According to BEEF-vdW, TaMnNi2 [I4/mmm] has a formation energy per atom of -0.21 eV per atom.